1. ZrSn2SSe5 (Cm), sheet, 2 layers: HSE06+D3 computed bandgap 1.12 eV
2. Ag2CuZn3 (Cmmm), (010) surface, 19.0 Å film: HSE12 computed bandgap 0.00 eV
3. Cd5HgO6 (No. 12): DFT-PBEsol computed bandgap 0.00 eV
4. LiF2H (No. 166), (10-10) facet, 4.3 Å slab: PBEsol+D3(BJ) computed bandgap 4.88 eV
5. ordered Cd0.5Hg0.5S (No. 156), (11-20) facet, 6.2 Å slab: DFT-r2SCAN computed bandgap 2.04 eV
6. Sr2Cu3O5 (No. 65), (100) facet, 3.9 Å slab: DFT-r2SCAN computed bandgap 0.00 eV
7. HfFeAuSi2 (No. 119): SOGGA computed bandgap 0.00 eV
8. BaCuSbTe3 (No. 11): mBEEF computed bandgap 0.56 eV